Q: What does PBE+D3 give for a 2D slab of 1T-Se2Sn (1L)?
A: The valence band maximum below the vacuum level is 6.2 eV.

Q: What does rSCAN give for a 2D slab of BrCrS (No. 59) (1L)?
A: The valence band maximum below the vacuum level is 6.6 eV.

Q: What does GGA-PBEsol give for the (100) surface of Zn4Se2TeS (I-42m) (11.4 Å film)?
A: The valence band maximum below the vacuum level is 4.8 eV.

Q: What does PBE0+D3(BJ)-ATM give for a (010)-oriented surface of NbO5V (No. 8) (d_slab = 9.2 Å)?
A: The valence band maximum below the vacuum level is 8.2 eV.